[r2SCAN] CaRu3Ge2 (P6/mmm): net spin moment = 0.00 μB/atom
[vdW-DF3-opt2] bismuth selenoiodide (BiSeI) (P4/nmm, tetragonal): net spin moment = 0.00 μB/atom